[GGA-PBEsol] antifluorite Li2Te (Fm-3m), at 4.5 GPa: calculated minimum direct energy gap = 3.659 eV
[HSE06@PBE] zinc-blende ZnS (F-43m), +1% uniaxial strain along [110]: calculated minimum direct energy gap = 3.366 eV [measured: unstrained ZnS (sphalerite, F-43m): band gap = 3.6 eV]
[GW (G0W0 from PBE)] PtS (P42/mmc): calculated minimum direct energy gap = 1.344 eV [measured: optical gap = 0.8 eV (tetragonal, B17, polycrystal)]
[HSEsol] zinc-blende GaAs (F-43m), +0.75% shear strain between [110] and [001]: calculated minimum direct energy gap = 1.159 eV [measured: unstrained GaAs (F-43m): band gap = 1.42 eV (298 K, direct)]